Computed values

1. CdAs2 (#96): r2SCAN net magnetic moment 0.0 μB per atom